First-principles data

We ran r²SCAN on As₂Rh₅Sr (Immm) and found that its shear modulus is 64.5 GPa, its Young's modulus is 170 GPa, its transverse contraction ratio is 0.32, its crystallographic density Dx is 9.27 g cm⁻³, its incompressibility K is 152 GPa and its universal elastic anisotropy (AU) is 0.74. When Ca₄NiO₆ (R3̄c) is calculated with r²SCAN+U, the shear modulus is 72.1 GPa, the Young's modulus is 181 GPa, the transverse contraction ratio is 0.26, the crystallographic density Dx is 3.96 g cm⁻³, the incompressibility K is 125 GPa and the universal elastic anisotropy (AU) is 0.15. We ran r²SCAN on AlCuPdZn (F4̄3m) and found that its shear modulus is 42.5 GPa, its Young's modulus is 117 GPa, its transverse contraction ratio is 0.37, its crystallographic density Dx is 8.10 g cm⁻³, its incompressibility K is 151 GPa and its universal elastic anisotropy (AU) is 6.3. When Mo₃NiRh₄ (I4/mmm) is calculated with r²SCAN, the shear modulus is 131 GPa, the Young's modulus is 340 GPa, the transverse contraction ratio is 0.30, the crystallographic density Dx is 11.3 g cm⁻³, the incompressibility K is 281 GPa and the universal elastic anisotropy (AU) is 0.68. When C₈H₁₂N₂NiO₄S (Pmc2₁) is calculated with r²SCAN+rVV10, the shear modulus is 14.0 GPa, the Young's modulus is 37.8 GPa, the transverse contraction ratio is 0.35, the crystallographic density Dx is 1.99 g cm⁻³, the incompressibility K is 38.4 GPa and the universal elastic anisotropy (AU) is 5.3. We ran r²SCAN on Sc2Ni2Ge (C2/c) and found that its shear modulus is 41.8 GPa, its Young's modulus is 113 GPa, its transverse contraction ratio is 0.35, its crystallographic density Dx is 5.96 g cm⁻³, its incompressibility K is 122 GPa and its universal elastic anisotropy (AU) is 0.99. When Sc₃Si₂Zn₄ (P6̄2m) is calculated with r²SCAN, the shear modulus is 77.9 GPa, the Young's modulus is 186 GPa, the transverse contraction ratio is 0.20, the crystallographic density Dx is 5.09 g cm⁻³, the incompressibility K is 102 GPa and the universal elastic anisotropy (AU) is 0.21. When STeZr (C2/m) is calculated with r²SCAN+rVV10, the shear modulus is 19.3 GPa, the Young's modulus is 47.6 GPa, the transverse contraction ratio is 0.23, the crystallographic density Dx is 5.07 g cm⁻³, the incompressibility K is 25.8 GPa and the universal elastic anisotropy (AU) is 3.5.